First-principles data

glassy SiO_x at x = 1.75 (Si40O70 structural model), reaction Si-Si + NH3 → Si-NH2 + H-Si of one molecule with one Si-Si bond, reactant complex, at a typical 2.32 Å Si–Si bond, attacked Si bonded to 3 O and 1 Si, leaving Si to 2 O and 2 Si at 106°, 106° and 117° to the bond by r2SCAN+rVV10 (remark: the glass is a bond-switching model; other bonds change too) -> distance d between the Si at the site of attack and the leaving Si 2.33 Å, interatomic distance from the attacked Si center to the N of the reacting molecule 4.06 Å, separation between the incoming molecule's N and the transferred H 1.03 Å, Si(leaving)–H(transferred) distance 3.82 Å